DFT results

Formula  Symmetry  Case  Method  Remark  Formation energy [eV]
Cs₂RbAgF₆  Fm3̄m  neutral Ag vacancy, 40-atom cell, from the pure elements  DFT-PBE  -  5.15
Mg₂AsH  P4/mmm  neutral As vacancy, 32-atom cell, from the pure elements  DFT-PBEsol  -  2.94
W₂MoSi₆  C222  neutral W vacancy, 36-atom cell, from the pure elements  MACE-MPA-0 (machine-learned potential)  -  2.26
half-Heusler TiNiSn  F-43m  neutral Ni interstitial, 24-atom cell, from the pure elements  DFT-PBEsol  -  0.24
Ge₂SiC₃  Cm  neutral C vacancy (site 1 of 3), 36-atom cell, from the pure elements  DFT-PBE  -  1.76
aluminum nitride (AlN)  -  neutral N vacancy in a sheet, 32-atom cell, N-rich  DFT-PBEsol  -  4.94
GeSi3  Cmcm  neutral Si interstitial, 32-atom cell, Si-rich  DFT-PBEsol  doubtful  3.06
Co2PtNi  Pmmm  neutral C interstitial, 32-atom cell, from the pure elements  DFT-r2SCAN  doubtful: it includes the strain energy of another functional's geometry  1.95
W₅Ge₃  P6₃/mcm  neutral W antisite on the Ge site, 32-atom cell, Ge-rich  PET-OMAD-S (machine-learned potential)  -  0.17
WMoSeTe3  P3m1  neutral O interstitial, 24-atom cell, from the pure elements  DFT-PBE  doubtful: it includes the strain energy of another functional's geometry  -0.44
chalcopyrite cadmium germanium arsenide  -  neutral As antisite on the Ge site, 32-atom cell, from the pure elements  DFT-PBEsol  -  0.98
A15 Mo3Al  Pm-3n  neutral Al vacancy, 32-atom cell, Mo-rich  DFT-PBE  doubtful: it includes the strain energy of another functional's geometry  2.53
2H-tungsten diselenide  -  neutral Se vacancy, 24-atom cell, W-rich  r²SCAN+rVV10  -  2.41
Ge₅SnN₈  Pm  neutral N vacancy (site 5 of 8), 28-atom cell, from the pure elements  DFT-PBE  -  0.86
Sn₄Se₅S₃  Cm  neutral Se antisite on the Sn site (next to 3 S and 3 Se), 24-atom cell, from the pure elements  DFT-r2SCAN  -  2.30
Hf₃ZrO₈  P4̄2m  neutral Hf vacancy (site 2 of 2), 24-atom cell, from the pure elements  DFT-PBE  doubtful: it includes the strain energy of another functional's geometry  16.34
YGaAl₄N₆  Cm  neutral Ga antisite on the Al site (site 4 of 4), 36-atom cell, from the pure elements  PET-OMat-S (machine-learned potential)  -  1.90
beta-mercury sulfide  -  neutral native S interstitial, 32-atom cell, Hg-rich  DFT-PBEsol  doubtful  1.60
PbSi₅C₆  P3m1  neutral C vacancy (site 4 of 6), 36-atom cell, from the pure elements  PBE+D3  doubtful: it includes the strain energy of another functional's geometry  4.07
WCr₃O₈  Cmmm  neutral Cr vacancy (site 1 of 2), 24-atom cell, from the pure elements  DFT-PBE  doubtful: it includes the strain energy of another functional's geometry  4.93
GaAlPAs  P3m1  neutral P antisite on the As site, 36-atom cell, from the pure elements  DFT-PBEsol  -  -0.29
Ga₂Al₂As₃Sb  R3m  neutral As vacancy (next to 4 Al), 32-atom cell, from the pure elements  DFT (LDA)  doubtful: it includes the strain energy of another functional's geometry  3.85
Mg₂ZnO₃  P2/m  neutral Zn antisite on the Mg site (site 3 of 3), 48-atom cell, from the pure elements  SevenNet-0 (machine-learned potential)  -  2.76
GaAlPSb  R3m  neutral Ga vacancy, under -2.25% of biaxial strain in the (0001) plane (on the ordered crystal's own axes), 28-atom cell, from the pure elements  RPBE  doubtful: it includes the strain energy of another functional's geometry  1.63
In₅AlN₂Sb₄  Pm  neutral interstitial Cu, 24-atom cell, from the pure elements  DFT (LDA)  doubtful: it includes the strain energy of another functional's geometry  0.63
orthorhombic OsB2  Pmmn  neutral Os vacancy, 24-atom cell, B-rich  revPBE  doubtful: it includes the strain energy of another functional's geometry  2.39
HfZr₃O₈  P4̄2m  neutral interstitial Cu, 24-atom cell, from the pure elements  MACE-MPA-0 (machine-learned potential)  -  4.75
ZrNbCN  R3m  neutral Nb vacancy, 28-atom cell, from the pure elements  DFT (LDA)  -  4.27
W4MoN5  P-6m2  neutral Mo vacancy, 40-atom cell, from the pure elements  DFT-PBE  -  -1.43
boron nitride (BN)  Fmm2  neutral interstitial Li, 24-atom cell, N-rich  MACE-MPA-0 (machine-learned potential)  doubtful: it includes the strain energy of another functional's geometry  0.61
Si₂GeO₆  C2  neutral Ge vacancy, 36-atom cell, from the pure elements  SevenNet-l3i5+D3(BJ) (machine-learned potential)  -  12.28
ScTiCo₄  F4̄3m  neutral Ti vacancy, 24-atom cell, from the pure elements  DFT-PBEsol  doubtful: it includes the strain energy of another functional's geometry  2.58